PBE run on Si6GeC5 in P31m, -1.5% uniaxial strain along [11-20] finished: average volume per atom = 12 A^3/atom